Calculated properties

## tetragonal NbRu₂Pt [#123]
rev-vdW-DF2 results
DOS within ~0.2 eV of EF: 0.792 states/eV per atom
Fermi-surface average of vF: 4.626 10⁵ m/s

## hexagonal CuAg [#187], keeping the PdAg lattice
LDA results
calculated electronic band gap: 0.00 eV

## monoclinic CsNO₂ [#8]
PBEsol+D3(BJ) results
remark: doubtful
electron effective mass m*: 6.59 mₑ

## tetragonal ordered Mg₀.₂₅Zn₀.₇₅Se [#115]
GGA-PBEsol results
hole conductivity effective mass (directional harmonic mean): 0.285 mₑ
Hill shear modulus: 23.75 GPa
E_Hill: 62.94 GPa
elastic constant C11: 100.1 GPa
elastic constant C12: 29.48 GPa

## cubic Hf₃Ge [#221]
r2SCAN+rVV10 results
volume: 19.5 A^3/atom

## tetragonal Cu₃Al [#139]
GGA-PBEsol results
DOS within ~0.2 eV of EF: 0.310 states/eV per atom
Fermi-surface average of vF: 9.384 10⁵ m/s
direction-averaged Drude plasma frequency: 8.516 eV
basal-plane Drude plasma energy ħω_p: 8.680 eV
intraband plasma energy for polarisation parallel to the c axis: 8.179 eV
orientation-averaged ρλ product: 7.176 10⁻¹⁶ Ω m²

## trigonal Zr₃S₅Te [#156], at 6 GPa
rVV10 results
calculated electronic band gap: 0.00 eV

## rhombohedral Mo₂VC₂ [#166]
GGA-PBEsol results
electron-phonon resistivity at 300 K: 24.9 micro-ohm cm

## triclinic Cs₂Na₂ZrS₃Se [#1]
HSE06 results
calculated electronic band gap: 3.87 eV

## Ta2O5 [C2/m], +1% biaxial strain in the (100) plane
r²SCAN results
calculated electronic band gap: 3.68 eV
measured: unstrained Ta2O5 (phase not stated): band gap = 4.2 eV (300 K)

## monoclinic Sr₅MgSeS₅ [#8]
r²SCAN results
mean interatomic distance between sulfur and its 6 nearest neighbouring atoms: 2.973 Å
mean interatomic distance between selenium and its 6 nearest neighbouring atoms: 3.035 Å

## rhombohedral ordered Ba₀.₅Ca₀.₅S [#166]
PBEsol+D3(BJ) results
volume: 25.8 A^3/atom

## Mg2Zn4S5Se [P3m1]
r²SCAN results
hole conductivity effective mass (directional harmonic mean): 0.478 mₑ

## rhombohedral Ga₃Al₂PAs₄ [#160], uniaxially strained by -2.4% along [112̄0], zero transverse strain
r²SCAN results
remark: without LO-TO splitting
top zone-centre optical mode: 394 1/cm

## trigonal K₃Ta₂PO₉ [#164]
evGW0@PBEsol results
calculated minimum direct band gap: 4.476 eV

## tetragonal AuAg₂Zn [#123]
r²SCAN results
DOS within ~0.2 eV of EF: 0.268 states/eV per atom
Fermi-surface average of vF: 12.12 10⁵ m/s

## Mg3Zn2O5 [I4/mmm], at 12 GPa
r²SCAN results
(V − V0)/V0: -5.710 %

## orthorhombic VRh₂ [#63]
GGA-PBEsol results
min. optical phonon freq. at Γ (imag. as negative): 91.92 1/cm

## hexagonal Ti₂Al [#194]
r2SCAN+D3(BJ) results
formation energy per atom: -0.36 eV per atom

## tetragonal Ga₂CS [#122], -1.2% isotropic strain within the (100) plane
r²SCAN results
remark: doubtful: two programs disagree under PBEsol
volume: 15.6 A^3/atom

## orthorhombic PdPt₅Ge₃ [#38]
PET-OMat-S (machine-learned potential) results
Hill shear modulus: 25.38 GPa
E_Hill: 72.57 GPa
ω_max(Γ) of the simulation cell: 239.8 1/cm
Poisson's ratio νH in the Hill approximation: 0.429
longitudinal wave speed cL in a polycrystal: 3.683 km/s
shear sound speed (polycrystalline): 1.296 km/s

## orthorhombic SrPbBrCl₃ [#25]
r²SCAN results
ω_max(Γ) of the simulation cell: 189.6 1/cm

## tetragonal In₄BiSb₃ [#107], at 1.5 GPa
HSE06 results
volume: 28.2 A^3/atom

## tetragonal CoNi₂Ru [#139]
GGA-PBEsol results
remark: doubtful: two programs disagree under PBEsol
excess enthalpy over a mechanical mixture of P4/mmm CoNi₃ and P4/mmm CoRu₃: 78.32 meV atom⁻¹